DFT results

o-HfO2 [Pca21], H-F pair (H(i)–F(O)), charge -1, spin 1/2, on the O site with 3 Hf at a mean 2.10 Å, about C1 symmetry, nucleus: O with 3 Hf at 2.07 to 2.15 Å, 2.07 Å from the atom with the most spin by HSE06 (remark: this charge is never the stable one; the electron may be partly the host's own) => site-projected net spin of p character (PAW sphere) 0.021 electrons